Crystal & Symmetry & System & Theory & Result \\
\hline
tetragonal AuRhTaTi & P4mm, tetragonal & - & DFT-r2SCAN & average imaginary part of the interband relative permittivity (800–2500 nm) 40 \\
tetragonal Ca$_{2}$In$_{8}$Pt & P4/mmm, tetragonal & - & DFT-r2SCAN & unscreened Drude ħω_p 5.22 eV; minimum unscreened ħω_p over polarizations 4.38 eV; lowest bulk plasmon energy 11.60 eV; LSPR quality factor −ε′/ε″ (λ = 633 nm) 0.91; percentage of solar radiation absorbed by an opaque slab 25 %; T$_{lum}$ (film thickness 10 nm) 19 % \\
SnTbCsI6 & P312 & - & r²SCAN+rVV10 & electron density-of-states effective mass 3.3 m_e; conduction-band effective DOS at 300 K 1.5e+20 cm⁻³; energy offset of the second conduction band from the first 0.16 eV; effective mass (holes) 3.4 m_e; valence-band density-of-states effective mass 3.9 m_e; effective density of states in the valence band at 300 K 2e+20 cm⁻³ \\
triclinic O$_{6}$Sb$_{2}$W & P$\bar{1}$, triclinic & - & r²SCAN shifted to the HSE06 gap & calculated absorption onset relative to the band gap 0.80 eV; photon energy hν at the 10 per micron onset of direct absorption 3.56 eV; α$_{dir}$(589 nm) 0.00 per μm; ideal solar conversion efficiency of a 0.5 micron thick PV cell without phonon-assisted absorption 3.3 % \\
MnGaPaO5 & C2/c & - & DFT-HSE06 & calculated bandgap energy 3.57 eV \\
monoclinic Ag$_{5}$Au$_{4}$Zn$_{2}$ & P2/m, monoclinic & - & DFT-r2SCAN & ε″ (interband, 3 eV) 5.2; ε″ (interband, 5 eV) 3.8 \\
B-type Eu$_{2}$O$_{3}$ & - & Mössbauer hyperfine parameters of 151Eu & DFT-r2SCAN & ⟨δ⟩ relative to EuF$_{3}$ 1.6 mm/s \\
Na2Mg(CO3)2 & R-3 & - & DFT-r2SCAN & electric field gradient V$_{zz}$ at Na 0.28 ×10²¹ V/m²; EFG asymmetry parameter η at the Na site 0.00; Na quadrupolar coupling magnitude 0.697 MHz; highest NQR transition frequency for Na 0.348 MHz; electric field gradient V$_{zz}$ at Mg -0.038 ×10²¹ V/m²; EFG asymmetry parameter η at the Mg site 0.00 \\
tetragonal AgAu$_{3}$Ge$_{4}$La$_{2}$ & P$\bar{4}$m2, tetragonal & - & DFT-r2SCAN & ħω_p 4.00 eV; v$_{F}$,rms 6.70 ×10⁵ m/s; bulk resistivity × electron mean free path 22.1 ×10⁻¹⁶ Ω m²; smallest intraband plasma frequency 3.15 eV; ω$_{p}$,max 4.37 eV; best-axis ρλ 18.5 ×10⁻¹⁶ Ω m² \\
tetragonal Ag$_{8}$Cu$_{4}$La & I4/mmm, tetragonal & - & DFT-r2SCAN & electronic density of states at the Fermi level N(E$_{F}$) 0.34 per eV per atom \\
orthorhombic CaLaPtSi$_{3}$ & Fmmm, orthorhombic & - & DFT-r2SCAN & real part of the dielectric constant at a wavelength of 633 nm 11; imaginary relative permittivity (2nk) at 633 nm 20 \\
tetragonal Hf$_{3}$Pt$_{12}$Zn & P4/mmm, tetragonal & - & DFT-r2SCAN & ε″ (interband, 3 eV) 26; ε″ (interband, 5 eV) 9.9 \\
hexagonal AsGeK & P6$_{3}$mc, hexagonal & - & r²SCAN+rVV10 & number of electrons in occupied 4s states per As atom 1.6; band center ε_4s − E$_{VBM}$ of occupied As states -10.86 eV; number of electrons in occupied 4p states per As atom 3.7; band center ε_4p − E$_{VBM}$ of occupied As states -3.06 eV \\
Er2Al3Si2 & C2/m & - & DFT-r2SCAN & 5d-projected local density of states at the Fermi level per eV per erbium atom 0.42; 3p-projected local density of states at the Fermi level per eV per aluminum atom 0.16; 3p-projected local density of states at the Fermi level per eV per silicon atom 0.14 \\
Dion–Jacobson phase CsNb$_{3}$O$_{10}$Sr$_{2}$ & - & - & DFT-r2SCAN & Sr quadrupolar coupling magnitude 12.5 MHz; highest NQR transition frequency for Sr 2.09 MHz \\
ZnNbF6 & C2/m & - & r²SCAN shifted to the HSE06 gap & calculated absorption onset relative to the band gap 0.06 eV; photon energy hν at the 10 per micron onset of direct absorption 7.84 eV; α$_{dir}$(589 nm) 0.00 per μm; ideal solar conversion efficiency of a 0.5 micron thick PV cell without phonon-assisted absorption 4.3 % \\